Calculated properties

An ordered monolayer of the sulfonic acid C4H10O3S (R-SO3H → RSO3* + H*, R = butyl, H* on a surface anion) on bare wurtzite ZnO(10-10) (2.39 molecules per nm², 2 per cell) was studied in rev-vdW-DF2, where its number of gauche dihedrals in the tail chains equals 0 per cell, its mean number of surface anchoring bonds equals 2 per molecule and its mean molecule–substrate oxygen–zinc bond distance equals 2.02 Å. β-Ga2O3 (C2/m) with Mn on 8.33% of the Ga sites (3.2×10²¹ cm⁻³) (periodic array of neutral dopants, site beside 6 O, at the undoped r2SCAN lattice, site symmetry m, no spin-orbit coupling) was studied in r2SCAN (remark: not checked against measurements; another form is close in energy, and other methods may prefer it), where its ε̄_d(min) − EV of the Mn d level in the conduction band, minority spin equals 4.63 eV, its lower edge of the minority-spin Mn d resonance in the conduction band relative to the valence band maximum equals 4.10 eV, its top of the minority-spin Mn d level in the conduction band above the valence band edge equals 6.00 eV, its degree of filling of the minority-spin manganese d impurity level lying in the conduction band equals 0.0 % and its share on Mn of the minority-spin Mn d level in the conduction band equals 81 %. A Zr atom (bonded to 6 O at 2.07 to 2.29 Å; 2.1 Å from the defect's centre; 4.8 Å into the amorphous ZrO2 from the other interface) at an O vacancy (charge 0; 5.5 Å into the amorphous ZrO2 from the interface) in a stack of amorphous ZrO2 film on amorphous Al2O3 was studied in PBEsol ΔSCF on HSE06 geometries (remark: atoms' shifts narrowly missed their lab check; one small model of the interface), where its Zr 3d BE shift vs. the same atom without the defect equals -0.93 eV, its Zr 3d ΔBE, initial-state part (with defect minus without, same atom) equals -0.40 eV and its final-state contribution to the Zr 3d core-level shift relative to the same atom without the defect equals -0.53 eV. Within LAK on r2SCAN geometries, an O atom (bonded to 2 In and 1 Zn; 3.84 Å from the defect) at an O vacancy holding one H (charge -1; as H on metal; the missing O was bonded to 2 Ga and 1 Zn; nearest metals Zn at 1.6 Å, Ga at 1.7 Å, Ga at 1.9 Å, Ga at 3.2 Å and Ga at 3.2 Å) in amorphous In-Ga-Zn oxide (In:Ga:Zn = 1:4:1) (remark: such values missed their lab check; a learned potential made the glass; metals trap two of the electrons, and in HSE06 such forms are almost never as stable as charge +1) is found to have an oxygen-17 quadrupolar coupling C_Q of 5.02 MHz. Within r2SCAN, an O atom (bonded to 3 In and 1 Ga; 3.96 Å from the defect) at an O vacancy (charge 0; the missing O was bonded to 3 In; nearest metals In at 1.9 Å, In at 1.9 Å, In at 2.5 Å, In at 3.0 Å and Ga at 3.4 Å) in amorphous 3:2:1 indium-gallium-zinc oxide (remark: not checked against measurements; a learned potential made the glass; with the core hole its sign may differ) is found to have an O 1s binding energy shift without final-state effects, relative to the O average in the defect-free film of 0.07 eV and an initial-state O 1s core-level shift (CLS) from the same atom's binding energy in the pristine structure of 0.18 eV. Within HSE06 on r2SCAN geometries, an O atom (bonded to 2 Ga and 1 Zn; to 2 Ga without the defect; 3.82 Å from the defect) at an O vacancy holding one H (charge -1; as H on metal; the missing O was bonded to 2 Ga and 1 Zn; nearest metals Ga at 1.8 Å, Ga at 1.8 Å, Zn at 2.4 Å, Zn at 3.0 Å and Zn at 3.3 Å) in amorphous Ga-Zn mixed oxide with a molar Ga-to-Zn ratio of 1:1 (remark: such values missed their lab check; a learned potential made the glass; metals trap two of the electrons) is found to have an oxygen-17 quadrupolar coupling C_Q of 5.45 MHz. A rhenium substitutional on ruthenium (ReRu) in cubic RuTi (space group Pm-3m) was studied in r2SCAN (remark: not checked against measurements), where its defect formation energy of dissolved Re, chemical potentials fixed by bulk Re and bulk Ru equals 0.50 eV. Within PW6B95-D3(BJ)//ωB97X-D3(BJ), the prereactive complex in the gas-phase abstraction reaction of F atoms with Al(C2H5)3 forming Al(CH3CH)(C2H5)2 and HF (doublet) (remark: not checked against measurements) is found to have a relative enthalpy at 298 K (vs. separated reactants) of -396.3 kJ mol⁻¹. A nitrogen substitutional on oxygen (NO) in hexagonal La2O3 (space group P-3m1) (net spin 1 μB at charge +2 and 0 μB at charge +1) was studied in DD-r2SCAN (remark: one charge is never the lowest (negative U); such values missed their lab check), where its lattice relaxation energy in charge state +2, starting from the relaxed structure of charge state +1 equals 1.32 eV, its Huang–Rhys factor on the q = +2 potential energy surface, starting from the q = +1 structure equals 42, its effective mode energy in charge state +2, one-dimensional +2/+1 configuration coordinate equals 27 meV, its lattice relaxation energy in charge state +1, starting from the relaxed structure of charge state +2 equals 1.28 eV, its Huang–Rhys factor on the q = +1 potential energy surface, starting from the q = +2 structure equals 44 and its effective mode energy in charge state +1, one-dimensional +2/+1 configuration coordinate equals 25 meV. gaseous TaF4(NiPr2) (name: (diisopropylamido)tetrafluorotantalum) was studied in ωB97M-V//ωB97X-D3(BJ), where its energy of the relaxed anion relative to the anion at the neutral geometry equals -0.68 eV. Within HSE06, a Ga vacancy near the interface of SiO2 on the polar faces of GaN (5.9 Å into the GaN from interface 1, the Ga face, (0001), of GaN against SiO2, at a site bonded to 4 N) (remark: one site in one model; the defect moves or rebonds away from this site; not converged with the cell's size; an unsure charge correction; this method missed its lab check) is found to have a +4/+3 trap level above the GaN valence band edge of 0.17 eV, a (+4/+3) charge transition level below the CBM of GaN of 3.04 eV, a trap energy ET − EV for the +4/+3 transition, with respect to the a-SiO2 valence band of 1.18 eV, an energy from the +4/+3 transition level up to the amorphous SiO2 CBM of 6.29 eV, a +3/+2 trap level above the GaN valence band edge of 0.84 eV and a (+3/+2) charge transition level below the CBM of GaN of 2.37 eV. A C atom (bonded to 3 H and Si; one of 3 alike) of intact adsorbed SiMe3(OMe) on pristine RuAl (110) facet (coverage 1.00 per nm²) was studied in r2SCAN ΔSCF on r2SCAN+rVV10 geometries (remark: not checked against measurements; at best metastable, as a reacted form is lower; the hole is probably overscreened in this small cell; a charge-transfer final state, so the main line may lie higher), where its core-level C 1s binding-energy shift (relative to C bonded to 3 H and Si in gaseous SiMe3(OMe), after adding the adsorbate-free surface's work function) equals 0.24 eV.